Formula & System & Method & Remark & Result \\
\hline
silanol-terminated SiO₂(101) in the α-cristobalite structure, α_OH = 4.9 OH/nm² (single silanols only) & reaction O-HfI3* + NH3 → O-HfI2(NH2)* + HI (co-reactant's ligand exchange; following O-H* + HfI4 → O-HfI3* + HI; the grafted Hf is bonded to one O and one OH of the surface), 1.63 nm² surface cell & transition-state theory on RPBE//r2SCAN+rVV10 & r2SCAN+rVV10 missed its lab check on barriers; a lower path may exist; the products lie above the transition state & log10 of the rate constant of crossing the barrier in s⁻¹ (from the adsorbed state, 400 °C) 1.6 \\
Si(100)-(2×1)-H with singly H-terminated dimer atoms & reaction Si-H* + GaMe3 → Si-GaMe2* + CH4 (ligand exchange on a hydrogen-ended surface), 1.18 nm² surface cell & transition-state theory on ωB97M-V//r2SCAN+rVV10 & not checked against measurements & log10 of the rate constant of crossing the barrier in s⁻¹ (from the adsorbed state, 300 °C) 0.4; log10 of the rate constant of crossing the barrier in s⁻¹ (from the adsorbed state, 400 °C) 2.2 \\